- K₂CdSn (Cmcm, No. 63), neutral Vac_{Cd}, vs. pure elements, 32 atoms/cell: DFT-r2SCAN defect formation enthalpy ΔHf 1.4 eV
- La4Ge3 (I-43d), neutral H interstitial, 28-atom cell, La-rich: DFT (LDA) (remark: doubtful: it includes the strain energy of another functional's geometry) defect formation enthalpy ΔHf -0.5 eV
- ordered Sn₀.₁₂₅Ge₀.₃₁₂₅Si₀.₅₆₂₅ (P1, No. 1), neutral Vac_{Si} (site 2 of 9), vs. pure elements, 32 atoms/cell: DFT-HSE06 (remark: doubtful: it includes the strain energy of another functional's geometry) defect formation enthalpy ΔHf 2.4 eV
- chromium pentafluoride (CrF₅) (C2/c, No. 15), neutral Vac_{F} (site 3 of 3), Cr-rich limit, 36-atom supercell: DFT-r2SCAN (remark: doubtful: it includes the strain energy of another functional's geometry) defect formation enthalpy ΔHf -2.0 eV